crystal & symmetry & case & functional & remark & result \\
\hline
Pb$_{2}$SnS$_{2}$Se & P3m1 & - & revPBE & - & volume 28.0 Å³ per atom \\
NaLiV2O4 & P-3m1 & - & LDA & - & directional harmonic mean hole mass ⟨1/m$_{h}$*⟩⁻¹ 0.910 mₑ \\
zinc germanium dinitride & P3m1 & - & PBE & - & ΔH$_{f}$ 0.03 eV/atom \\
tungsten(IV) sulfide & - & two-dimensional crystal, using the WSe$_{2}$ cell parameters & HSE06 & - & theoretical electronic band gap 1.35 eV \\
β-hafnium molybdate & - & +2% biaxial strain in (001), no Poisson relaxation & SevenNet-0 (machine-learned potential) & - & energy relative to the unstrained structure 7.007 meV per atom; average in-plane normal stress (+ tensile, − compressive) 3.974 GPa \\
YSc$_{2}$Al$_{2}$N$_{5}$ & I4mm & - & PBEsol & - & volume 11.0 Å³ per atom \\
NbVMoO8 & Cm & +2% uniaxial strain along [001] & PET-OMat-S (machine-learned potential) & - & energy relative to the unstrained structure 1.075 meV per atom; uniaxial stress σ (positive in tension) 1.150 GPa \\
Pd2In3 & P-3m1 & - & MS2 & doubtful: the average over energy may be far from the value at the Fermi level itself, and can even change the other way & D(E) averaged from about 0.2 eV below to about 0.2 eV above E$_{F}$ 0.279 states/eV per atom \\
ordered Hf$_{0.5}$Zr$_{0.5}$O$_{2}$ & Cmmm & - & SevenNet-0 (machine-learned potential) & - & volume 13.0 Å³ per atom \\
Nb$_{4}$Se$_{3}$ & R-3m & - & r²SCAN & - & D(E) averaged from about 0.2 eV below to about 0.2 eV above E$_{F}$ 0.725 states/eV per atom \\
CoNi$_{3}$Ge$_{2}$Si$_{2}$ & Pm & -2.25% (001) biaxial strain & rSCAN & - & D(E) averaged from about 0.2 eV below to about 0.2 eV above E$_{F}$ 0.298 states/eV per atom \\
Ba2ZrTiO6 & P4mm & -3% biaxial strain in the (110) plane & PET-OMAD-S (machine-learned potential) & - & energy relative to the unstrained structure 23.77 meV per atom; average in-plane normal stress (+ tensile, − compressive) -9.947 GPa \\